Computed values

hexagonal VPtGa (P6̄2m, no. 189) by GGA-PBEsol -> lowest Γ-point phonon frequency excluding acoustic modes (imaginary reported as negative) 65.35 cm-1